Computed values

Within transition-state theory on HSE06-D3(BJ)//r²SCAN+rVV10, the reaction O-H* + HfI4 → O-HfI3* + HI at a full inhibitor layer of acetic acid (bound by AcOH + OH* → C2H3O2* + H2O; 3.4 per nm²), less one molecule per cell, on amorphous SiO2 with 4.1 OH per nm² (1.45 nm² cell, gas at 10 Pa) (remark: not checked against measurements; one patch of a glass that a learned potential made; the separated products may be too high; the slab has a lower form; with estimated vibrations) is found to have a log10 of the rate constant of desorption of the gaseous product in s⁻¹ (250 °C) of 13.0.
Within transition-state theory on r²SCAN+rVV10, the reaction O-H* + Ru(EtCp)2 → O-Ru(EtCp)* + EtCpH (Ru(EtCp)2 = bis(ethylcyclopentadienyl)ruthenium) at a full inhibitor layer of trimethoxy(propyl)silane (bound by Si(nPr)(OMe)3 + H* → SiC5H13O2* + CH4O; 2.0 per nm²), less one molecule per cell, on amorphous TiO2 with 4.1 OH/nm² (at a gas pressure of 10 Pa, in a 1.46 nm² simulation cell) (remark: not checked against measurements; one patch of a glass that a learned potential made; with estimated vibrations) is found to have a log10 of the rate constant of desorption of the gaseous product in s⁻¹ (250 °C) of 2.5 and a log10 of the forward rate per site in s⁻¹, ignoring the reverse reaction (250 °C) of -9.8.
The reaction Ru(dmbd)(CO)2* + H2 → Ru(dmbd)(CO)2(H2) (which leaves the surface) on OH-terminated amorphous Al2O3 (7.2 groups/nm²) bearing Ru(dmbd)(CO)2* formed from Ru(dmbd)(CO)3 by CO elimination (at a gas pressure of 10 Pa, in a 1.11 nm² simulation cell) was studied in transition-state theory on r²SCAN+rVV10 (remark: not checked against measurements; one patch of a glass that a learned potential made; the slab has a lower form), where its log10 of the rate constant of desorption of the gaseous product in s⁻¹ (250 °C) equals 11.4 and its log10 of the reaction probability per collision (250 °C) equals -7.8.
Within transition-state theory on HSE06-D3(BJ)//r²SCAN+rVV10, the reaction N-H* + Si2H6 → N-SiH2(SiH3)* + H2 on amorphous Si3N4, surface groups: 4.3 NH2/nm² + 4.3 NH/nm² (at a gas pressure of 10 Pa, in a 1.16 nm² simulation cell) (remark: not checked against measurements; its edge-sharing tetrahedra may be unusually reactive; one patch of a glass that a learned potential made; the slab has a lower form) is found to have a log10 of the rate constant of desorption of the gaseous product in s⁻¹ (250 °C) of 12.8.